First-principles data

formula & symmetry & functional & DOS within ~0.4 eV of E$_F$ [states/eV per atom] \\
\hline
BaSi$_6$ & Cmcm, No. 63 & LDA & 0.346 \\
Hf$_2$RhZr & P4/mmm, No. 123 & vdW-DF-cx & 0.996 \\